[ωB97M-V//r2SCAN+rVV10] a-SiO2 (4.1 OH/nm²), full inhibitor layer of (dimethylamino)dimethyl(3,3,3-trifluoropropyl)silane (bound by SiMe2(C2H4CF3)(NMe2) + H* → SiC5H10F3* + C2H7N), inhibitor coverage 2.1 nm⁻² (molecules), 1.45 nm² cell (remark: r2SCAN+rVV10 missed its lab check on layers' densities and losses; one patch of a glass that a learned potential made; the slab has a lower form): mean ΔE_rxn per molecule = -1.19 eV, reaction energy of re-inserting the least stable molecule into the layer = -1.24 eV
[r2SCAN+rVV10] a-Al2O3 (7.2 OH/nm²), full inhibitor layer of iodoethane (bound by EtI + H* → C2H5* + HI), inhibitor coverage 4.5 nm⁻² (molecules), 1.11 nm² cell (remark: this method missed its lab check on layers' densities and losses; one patch of a glass that a learned potential made; the full layer is unfavourable at 200 °C and 100 Pa; the slab has a lower form): mean ΔE_rxn per molecule = 0.35 eV, reaction energy of re-inserting the least stable molecule into the layer = 0.39 eV
[rev-vdW-DF2//r2SCAN+rVV10] a-HfO2 (6.7 OH/nm²), full inhibitor layer of tris(dimethylamino)(methyl)silane (bound by SiMe(NMe2)3 + H* → SiC5H15N2* + C2H7N), inhibitor coverage 1.7 nm⁻² (molecules), 1.19 nm² cell (remark: r2SCAN+rVV10 missed its lab check on layers' densities and losses; one patch of a glass that a learned potential made; this layer may not form): mean ΔE_rxn per molecule = -1.27 eV, reaction energy of re-inserting the least stable molecule into the layer = -1.26 eV
[optB88-vdW//r2SCAN+rVV10] bare W(110), full inhibitor layer of butyl(dimethylamino)dimethylsilane (bound by SiMe2(nBu)(NMe2) → SiC8H20N* + ½ H2), 1.48 nm² cell, 2.0 molecules per nm² (remark: r2SCAN+rVV10 missed its lab check on layers' densities and losses): mean ΔE_rxn per molecule = -1.34 eV, reaction energy of re-inserting the least stable molecule into the layer = -0.86 eV
[RPBE//r2SCAN+rVV10] clean (110) facet of Mo, full inhibitor layer of thiophene (bound by thiophene → C4H4S*), inhibitor coverage 2.6 nm⁻² (molecules), 1.54 nm² cell (remark: r2SCAN+rVV10 missed its lab check on layers' densities and losses; a denser layer of further products may form): mean ΔE_rxn per molecule = -2.43 eV, reaction energy of re-inserting the least stable molecule into the layer = -2.29 eV
[r2SCAN+rVV10] β-Si3N4(0001) with 6.0 OH and 6.0 NH per nm², full inhibitor layer of butanal (bound by butanal + H* → C4H9O*), 1.50 nm² cell, 6.0 molecules per nm² (remark: this method missed its lab check on layers' densities and losses; the slab has a lower form; this layer may not form): mean ΔE_rxn per molecule = -0.73 eV, reaction energy of re-inserting the least stable molecule into the layer = -0.49 eV
[rev-vdW-DF2//r2SCAN+rVV10] bare TiN(100), full inhibitor layer of hexafluoroacetylacetone (enol) (bound by Hhfac → C5HO2F6* + ½ H2), 1.78 nm² cell, 2.8 molecules per nm² (remark: r2SCAN+rVV10 missed its lab check on layers' densities and losses; its electronic state is in doubt; the full layer is bonded otherwise than a lone molecule): mean ΔE_rxn per molecule = -2.29 eV, reaction energy of re-inserting the least stable molecule into the layer = -1.45 eV
[rev-vdW-DF2//r2SCAN+rVV10] clean (111) facet of Cu, full inhibitor layer of acetic acid (bound by AcOH → C2H3O2* + ½ H2), inhibitor coverage 6.7 nm⁻² (molecules), 1.48 nm² cell (remark: r2SCAN+rVV10 missed its lab check on layers' densities and losses): mean ΔE_rxn per molecule = -0.56 eV, reaction energy of re-inserting the least stable molecule into the layer = -0.50 eV
[optB88-vdW//r2SCAN+rVV10] clean (0001) facet of Ru, full inhibitor layer of dichlorodimethylsilane (bound by SiMe2Cl2 → SiC2H5Cl2* + ½ H2), inhibitor coverage 2.5 nm⁻² (molecules), 1.57 nm² cell (remark: r2SCAN+rVV10 missed its lab check on layers' densities and losses; a denser layer of further products may form; a molecule has in effect broken): mean ΔE_rxn per molecule = -0.69 eV, reaction energy of re-inserting the least stable molecule into the layer = -0.58 eV